DFT results

[transition-state theory on rev-vdW-DF2//r2SCAN+rVV10] a-SiO2 with an OH site density of 4.1 sites/nm², bis(2,4-dimethylpentadienyl)ruthenium adsorbed, lateral cell area 1.45 nm², under 10 Pa of gas (remark: not checked against measurements; one patch of a glass that a learned potential made; the slab has a lower form): log10(equilibrium coverage) of the molecularly adsorbed species at 250 °C, as a fraction of sites and with reactions neglected = -4.1